## Bi4Sb2Te9 in Cm
r²SCAN+D4 results
remark: doubtful: it includes the strain energy of another functional's geometry
E_f: -0.2 eV per atom

## TiMoN2 in P-3m1, trigonal
revPBE results
remark: doubtful: it includes the strain energy of another functional's geometry
E_f: -1.0 eV per atom

## ordered Hf0.5Zr0.5STe, two-dimensional crystal
PBE results
remark: doubtful
work function: 4.6 eV

## ordered Cd0.5Hg0.5Se (11-20) in P3m1, trigonal, t_film = 6.6 Å
PBE results
average nearest-neighbor distance ⟨dNN⟩: 2.635 Å
slab thickness d between the centres of the outermost atoms: 4.741 Å
minimum distance between any two atoms: 2.596 Å

## thiospinel ZnCo2S4, neutral F_i, 28 atoms per supercell, pure elements as reference
revPBE results
remark: doubtful: it includes the strain energy of another functional's geometry
formation enthalpy: 0.6 eV

## SiGe5 in I-4m2, tetragonal, neutral Ge_Si, supercell size: 30 atoms, chemical potential limit: Ge-rich
TPSS results
remark: doubtful: it includes the strain energy of another functional's geometry
formation enthalpy: 0.1 eV

## Ir2PtNiSi4 in Pm, monoclinic, neutral Ir_Pt, calculated in a cell of 32 atoms
r2SCAN results
near-Fermi-level density of states (DOS, window half-width ≈ 0.4 eV): 0.209 states/eV per atom

## SnSi13 in Cm, monoclinic, neutral Si_i, calculated in a cell of 42 atoms
LDA results
calculated E_LUMO − E_HOMO: 0.000 eV

## ordered Ga0.5Al0.5P0.5As0.5 in R3m, rhombohedral, neutral P_i, calculated in a cell of 28 atoms
PBEsol results
remark: doubtful: the moment doesn't fit the electron count, so bands are partly filled on this k-mesh
total spin moment ms of the cell: 0.778 Bohr magnetons
largest local spin magnetic moment μ_spin: 0.110 Bohr magnetons

## α-GaF3, neutral Cu_i, calculated in a cell of 32 atoms
PBE results
maximum host-atom displacement Δr_max: 0.152 Å

## LuCoMnSi2 in I-4m2, tetragonal, neutral V_Co, 25 atoms per supercell, pure elements as reference
MACE-MPA-0 (machine-learned potential) results
formation enthalpy: 2.3 eV

## α′-Ag3In in Pm-3m
PBE results
remark: doubtful
near-Fermi-level density of states (DOS, window half-width ≈ 0.4 eV): 0.326 states/eV per atom

## Nb2CO (11-20) in P-6m2, hexagonal, t_film = 6.0 Å
PBE results
surface energy γ: 2.4 J/m^2

## Co2NiSi6 in P-3m1, trigonal, Al_Ni, 1/4 substitution
MACE-MPA-0 (machine-learned potential) results
substitution energy: 3.0 eV

## Pb5SnS4Se2 in P1, triclinic, neutral V_Pb (site 2 of 5), calculated in a cell of 36 atoms
PBEsol results
calculated E_LUMO − E_HOMO: 0.000 eV

## In2GaP3 in Cm, monoclinic
r2SCAN results
electron effective mass m*: 0.09 m0

## ScAl3O6 (10-10) in P-3m1, trigonal, t_film = 10.9 Å
HSE06 results
calculated lowest direct bandgap: 4.653 eV

## Al6SbP2As3 in P31m, trigonal
PBEsol results
E_f: -0.4 eV per atom

## LuScSi2O7 in C2, monoclinic
vdW-DF results
remark: doubtful: it includes the strain energy of another functional's geometry
E_f: -3.3 eV per atom

## CaHBr in P4/nmm, sheet, 2 layers
r²SCAN+D3(BJ) results
cleavage energy Ecl: 0.3 J/m^2

## rock-salt TiN in Fm-3m, (001) surface, 6.4 Å film
LDA results
work function: 3.2 eV
experiment: TiN (Fm-3m): work function = 3.9 eV (device electrode)

## LiMg2 in P-3m1, Ag substituting for Mg (next to 12 Mg), 1 in 16
r²SCAN+D3(BJ) results
near-Fermi-level density of states (DOS, window half-width ≈ 0.4 eV): 0.411 states/eV per atom

## ordered NiGe0.5Si0.5, (100) thin film, roughly 9 Å in thickness, outermost Ge sites occupied by V
PBE results
magnetic moment: 0.3 Bohr magnetons per atom

## NiAs, (11-20) thin film, around 7 Å in thickness
PBEsol results
unit-cell parameter a: 4.956 Å
unit-cell edge length b: 6.246 Å
average nearest-neighbor distance ⟨dNN⟩: 2.332 Å
thickness between the outermost atoms: 5.524 Å